1. TiN(001)–amorphous Al₂O₃–TiN(001) junction with O added at an areal density of 5.2 nm⁻², Al atom (bonded to 4 O at 1.70 to 1.79 Å; bonded to the added O; 2.8 Å into the amorphous Al2O3 from the electrode's outer plane) at interstitial O (1.7 Å into the amorphous Al2O3 from the electrode's outer plane) in a stack: LAK ΔSCF on r²SCAN geometries (remark: atoms' shifts narrowly missed their lab check; one small model of the interface; the stack has a lower, rebuilt form; includes a wider rearrangement of the stack; atoms move off their sites; the shift's zero is unsure by a few tenths of an eV; the frozen core made Al's shifts 12% off in test molecules) Al 2p CLS vs. the mean BE 3–5.5 Å from the metal in defect-free a-Al₂O₃ -1.06 eV
2. amorphous Al₂O₃ on cubic bixbyite In₂O₃(001), Al atom (bonded to 1 F at 1.73 Å and 4 O at 1.80 to 1.96 Å; bonded to the added F; 1.7 Å into the amorphous Al2O3 from the interface) at an O vacancy with added F (charge +1; 1.4 Å into the amorphous Al2O3 from the interface) in a stack: r²SCAN ΔSCF on HSE06 geometries (remark: atoms' shifts narrowly missed their lab check; one small model of the interface; the frozen core made Al's shifts 12% off in test molecules) EB − ⟨EB⟩ for Al 2p (average taken inside the amorphous Al₂O₃ without the defect) 0.42 eV
3. Al₂O₃ film on the GaN(0001) substrate, Al atom (bonded to 1 H at 1.61 Å and 4 O at 1.83 to 1.99 Å; bonded to the added H; 4.7 Å into the amorphous Al2O3 from the interface at the Ga face (0001) of GaN) at interstitial H (charge -1; 4.2 Å into the amorphous Al2O3 from the interface at the Ga face (0001) of GaN) in a stack: PBEsol ΔSCF on HSE06 geometries (remark: atoms' shifts narrowly missed their lab check; one small model of the interface; the glass has partly ordered; the frozen core made Al's shifts 12% off in test molecules) EB(Al 2p, with defect) − EB(Al 2p, same atom without defect) -1.35 eV, initial-state term of ΔEB(Al 2p) relative to the same atom in the defect-free model -1.14 eV, final-state contribution to the Al 2p core-level shift relative to the same atom without the defect -0.21 eV
4. Al₂O₃ film on the Al₀.₂₅Ga₀.₇₅N(0001) substrate, Al atom (bonded to 3 N at 1.85 to 1.88 Å; 2.0 Å from the defect's centre; 3.4 Å into the Al0.25Ga0.75N from the interface at the Ga face (0001) of Al0.25Ga0.75N) at an N vacancy (charge +1; 4.0 Å into the Al0.25Ga0.75N from the interface at the Ga face (0001) of Al0.25Ga0.75N) in a stack: PBEsol ΔSCF on HSE06 geometries (remark: atoms' shifts narrowly missed their lab check; one small model of the interface; the glass has partly ordered; the frozen core made Al's shifts 12% off in test molecules) ΔBE(Al 2p) vs. the interior average of defect-free Al₀.₂₅Ga₀.₇₅N 0.75 eV, initial-state Al 2p CLS vs. the mean line of the defect-free Al₀.₂₅Ga₀.₇₅N interior 1.10 eV, screening contribution to the Al 2p core-level shift, referenced to the average inside the Al₀.₂₅Ga₀.₇₅N without the defect -0.35 eV
5. antiferrodistortive strontium titanate, Al_Ti-Hᵢ, charge 0, atom: Al with 6 O at 1.86 to 1.95 Å, part of the defect: PBEsol ΔSCF on r²SCAN geometries (remark: such values missed their lab check, which had only other elements) Al 2p core-level shift with respect to Al_Ti in the -1 charge state 0.06 eV
6. Si3N4 on the polar faces of Al0.25Ga0.75N, Al atom (bonded to 4 N at 1.85 to 1.95 Å; 4.3 Å from the defect's centre; 1.3 Å into the Al0.25Ga0.75N from the interface at the N face (000-1) of Al0.25Ga0.75N) at interstitial H (charge +1; 5.1 Å into the Al0.25Ga0.75N from the interface at the N face (000-1) of Al0.25Ga0.75N) in a stack: r²SCAN ΔSCF on HSE06 geometries (remark: atoms' shifts narrowly missed their lab check; one small model of the interface; the frozen core made Al's shifts 12% off in test molecules) EB(Al 2p, with defect) − EB(Al 2p, same atom without defect) 0.85 eV
7. gallium nitride, Al_Ga-Zn_Ga, charge -1, atom: Al with 4 N at 1.85 to 1.91 Å, part of the defect: HSE06 ΔSCF on r²SCAN geometries (remark: such values missed their lab check, which had only other elements) Al 2p core-level shift with respect to Al_Ga in the 0 charge state -0.54 eV
8. amorphous Al2O3 on amorphous InGaZnO4, Al atom (bonded to 4 O at 1.70 to 1.79 Å; 2.1 Å from the defect's centre; 0.2 Å into the amorphous InGaZnO4 from the interface) at an O vacancy (charge +2; 0.2 Å into the amorphous InGaZnO4 from the interface) in a stack: HSE06 ΔSCF (remark: atoms' shifts narrowly missed their lab check; one small model of the interface; includes a wider rearrangement of the stack; the frozen core made Al's shifts 12% off in test molecules) EB(Al 2p, with defect) − EB(Al 2p, same atom without defect) 0.04 eV